First-principles data

KIn2 (Imma) / SOGGA / mean density of states in a window of roughly ±0.2 eV centred on E$_F$: 0.596 states/eV per atom
GeSiC (P3m1), -3% uniaxial strain along [0001], other dimensions held / DFT (r2SCAN) / mean density of states in a window of roughly ±0.2 eV centred on E$_F$: 0.165 states/eV per atom / strain energy per atom: 13.63 meV per atom / uniaxial stress (tension positive): -10.38 GPa
CoPtSe$_4$ (P2/m), +3% uniaxial strain along [010] / rVV10 / mean density of states in a window of roughly ±0.2 eV centred on E$_F$: 0.380 states/eV per atom / strain energy per atom: 6.647 meV per atom / uniaxial stress (tension positive): 3.528 GPa
Nb$_3$Ti$_3$Ge$_2$Si (P$\bar{6}$2m) / DFT (r2SCAN) / mean density of states in a window of roughly ±0.2 eV centred on E$_F$: 0.712 states/eV per atom
IrB$_2$ (Pmmn) / AM05 / mean density of states in a window of roughly ±0.2 eV centred on E$_F$: 0.272 states/eV per atom
ZrRu3B (Pm-3m), on the lattice of TaRu3B / DFT (LDA) / mean density of states in a window of roughly ±0.2 eV centred on E$_F$: 0.498 states/eV per atom
WC-type NbN (P-6m2), +1.2% shear strain between [11-20] and [0001] / LAK / mean density of states in a window of roughly ±0.2 eV centred on E$_F$: 0.063 states/eV per atom / strain energy per atom: 1.052 meV per atom / τ$_{shear}$: 2.540 GPa
ZrIr$_2$ (Cmmm) / OFR2 / mean density of states in a window of roughly ±0.2 eV centred on E$_F$: 0.602 states/eV per atom